First-principles data

Crystal	Space group	Functional	Remark	Formation energy [eV/atom]
Ti$_{2}$HfCN$_{2}$	C2/c	PBEsol	-	-1.64
Sc$_{2}$YAlO$_{6}$	P$\bar{6}$m2	r2SCAN	-	-3.49
SnGeS$_{2}$	Cmc2$_{1}$	LDA	-	-0.39
Ge$_{2}$BiSb$_{3}$Te$_{4}$Se$_{4}$	Cm	PBEsol	-	-0.09
SnSi3O8	P3m1	r2SCAN	doubtful: it includes the strain energy of another functional's geometry	-2.55
GeBiSbSe4	I-4m2	MACE-MPA-0 (machine-learned potential)	-	-0.20
TaNbS$_{3}$Se	P3m1	PBE+D3(BJ)	-	-1.07
TaSiGe2	P-4m2	SCAN	doubtful: it includes the strain energy of another functional's geometry	0.72